Calculated properties

According to DFT-LDA, a Cd2SeTe(11-20) slab (P3m1) (4.4 Å thick film) has a VBM depth below vacuum of 5.94 eV.